DFT results

| Formula | Space group | System | Functional | Remark | Result | measured |
|---|---|---|---|---|---|---|
| KNaMgF4 | I4mm, No. 107 | biaxially strained by -3.6% in the (001) plane, cell otherwise fixed | revPBE+D3(BJ) | doubtful | hole mass (harmonic mean over directions) 3.855 m_e | - |
| Tl2CdSe2O6 | R-3m, No. 166 | - | revTPSS | - | hole mass (harmonic mean over directions) 1.485 m_e | - |
| Sb2WO6 | Aea2, No. 41 | ε_biax = +1.5% in the (010) plane | PBEsol | doubtful | hole mass (harmonic mean over directions) 1.941 m_e | - |
| WMo3Se8 | Pmm2 | -0.75% biaxial strain in the (010) plane | r2SCAN+rVV10 | - | hole mass (harmonic mean over directions) 0.955 m_e | - |
| SnGeSSe | Pm | - | PBEsol | - | hole mass (harmonic mean over directions) 0.497 m_e | - |
| MgZn3O4 | Cc, No. 9 | ε_biax = -2% in the (001) plane | LDA | - | hole mass (harmonic mean over directions) 0.711 m_e; energy relative to the unstrained cell 4.307 meV/atom; mean in-plane stress, positive in tension -2.970 GPa | - |
| K2PtC2 | P-3m1, No. 164 | ε_biax = -2% in the (0001) plane | PBEsol | doubtful: the differences between the cells may be largely numerical noise or rounding | hole mass (harmonic mean over directions) 0.472 m_e | - |
| zinc blende ZnO | - | - | PBE | - | hole mass (harmonic mean over directions) 0.371 m_e | ZnO (wurtzite, P63mc): hole mass 0.59 m_e |
| Ba2TiPbO6 | Amm2, No. 38 | - | r2SCAN | doubtful | hole mass (harmonic mean over directions) 0.819 m_e | - |
| Ga7P6As | Imm2, No. 44 | +1% uniaxial deformation along [100] | PBE | - | hole mass (harmonic mean over directions) 0.182 m_e; energy relative to the unstrained cell 0.812 meV/atom; uniaxial stress, positive in tension 1.240 GPa | - |
| cubic BaTiO3 | Pm-3m | - | PBE | doubtful | hole mass (harmonic mean over directions) 1.174 m_e | - |
| GeSi2O6 | C222 | +1% biaxial strain in the (100) plane | LDA | doubtful | hole mass (harmonic mean over directions) 2.994 m_e | - |
| MgO | Fm-3m | at 4.5 GPa | r2SCAN | - | hole mass (harmonic mean over directions) 0.897 m_e; melting point 3521 K | MgO (periclase, Fm-3m) at ambient pressure: melting point 2800 °C (approximate value) |
| Ga7Te10 | R32, No. 155 | at 4 gigapascals | r2SCAN | - | hole mass (harmonic mean over directions) 1.369 m_e | - |
| ScGaN2 | P3m1, No. 156 | biaxially strained by +4.5% in the (11-20) plane, cell otherwise fixed | PBEsol | doubtful | hole mass (harmonic mean over directions) 0.966 m_e | - |
| TiGeSi2N4O2 | P1, No. 1 | -1% uniaxial deformation along [010] | PBE | doubtful | hole mass (harmonic mean over directions) 2.949 m_e | - |
| In3Al3PAs5 | P3m1, No. 156 | - | r2SCAN | - | hole mass (harmonic mean over directions) 0.215 m_e | - |
| Sc2LaAlO6 | R3, No. 146 | at 12 gigapascals | LDA | - | hole mass (harmonic mean over directions) 1.765 m_e | - |
| B2NP | P3m1, No. 156 | - | PBE | - | hole mass (harmonic mean over directions) 0.320 m_e; shear modulus (Hill average) 185.3 GPa; Young's modulus (Hill average) 431.4 GPa; elastic constant C11 444.1 GPa; elastic constant C12 94.30 GPa | - |
| GeSiO4 | Fmmm, No. 69 | at 12 gigapascals | r2SCAN | doubtful | hole mass (harmonic mean over directions) 1.920 m_e | - |
| YScInN3 | P3m1, No. 156 | - | r2SCAN | - | hole mass (harmonic mean over directions) 0.617 m_e; shear modulus (Hill average) 109.8 GPa; Young's modulus (Hill average) 275.3 GPa; elastic constant C11 361.7 GPa; elastic constant C12 111.5 GPa | - |
| BaAg2SnS4 | I222, No. 23 | ε_biax = -0.5% in the (001) plane | WC | - | hole mass (harmonic mean over directions) 0.424 m_e | - |
| maricite NaMnPO4 | Pnma | - | PBEsol | not the ground state; doubtful | hole mass (harmonic mean over directions) 4.364 m_e | - |
| KSbS2 | C2/c | +1.12% shear strain between [001] and [010] | BLYP | - | hole mass (harmonic mean over directions) 0.957 m_e | - |